Calculated properties

CdIn₂PbCl₆ (#146) was studied in HSE, where its calculated minimum vertical band gap equals 3.678 eV.

Within GGA-PBEsol, MgHgO₂ (#166) (remark: doubtful) is found to have a conduction-band effective mass of 0.42 m_0.

Within GGA-PBEsol, InAl₅As₃P₃ (#156) (-2% biaxial strain in the (0001) plane) is found to have an E_strain of 9.379 meV per atom and an avg. in-plane stress (+ = tension) of -3.438 GPa.

Within HSE, BaCaSnF₈ (#8) is found to have a calculated band gap of 6.72 eV.

Within EAM (force field), MgTi₅ (#187) is found to have a frequency of the lowest Γ-point optical mode (negative values denote imaginary frequencies) of 53.84 cm-1.

Ba₂SnOS₃ (#71) was studied in r²SCAN (remark: without LO-TO splitting), where its highest phonon wavenumber at q = 0 (without LO–TO splitting) equals 484 cm-1.

Within MACE-MPA-0+D3(BJ) (machine-learned potential), KMg₄Sb₃ (#166) (+1% biaxial strain in the (0001) plane) (remark: without LO-TO splitting) is found to have a highest phonon wavenumber at q = 0 (without LO–TO splitting) of 289 cm-1.

MgHg₃O₄ (#215) was studied in GAM, where its V/N equals 17.3 Å³ per atom.

Within GGA-PBEsol, BaLaCu₂Sn₂ (#164) is found to have a C33 of 57.95 GPa, a C44 of 25.43 GPa, an unscreened plasma energy averaged over polarisation directions of 2.708 eV, an ω_p (basal plane) of 2.987 eV, a Drude plasma energy ħω_p along the c axis of 2.037 eV and a mean ρ_0 × λ over crystal directions of 31.14 10⁻¹⁶ Ω m².

Within PET-MAD-S 1.6 (machine-learned potential), LiCuHgSiS₄ (#82) is found to have a C44 of 32.33 GPa, an isotropic Poisson ratio (VRH) of 0.314, an aggregate compressional wave velocity V_P of 4.481 km/s, a polycrystalline transverse sound velocity of 2.336 km/s and a θ_D from elastic constants of 287.3 K.

Within r2SCAN+rVV10, NiCu₃ (#123) is found to have a density of electronic states g(E) within roughly 0.2 eV on either side of the Fermi level of 0.530 states/eV per atom, an average Fermi velocity of 5.312 10⁵ m/s, an unscreened plasma energy averaged over polarisation directions of 6.620 eV, an ω_p (basal plane) of 6.657 eV, a Drude plasma energy ħω_p along the c axis of 6.545 eV and a mean ρ_0 × λ over crystal directions of 7.025 10⁻¹⁶ Ω m².

Within r²SCAN, LaLuAg₂Cu₂Zn₆ (#44) (+0.8% biaxial strain in the (010) plane) is found to have a cell length a of 5.266 Å, a length of lattice vector b of 8.556 Å, a lattice constant c of 9.261 Å, a mass per unit volume of 8.349 g/cm³, an average nearest-neighbor distance ⟨d_NN⟩ of 2.652 Å and a shortest bond length from Lu to its first coordination sphere of 2.958 Å.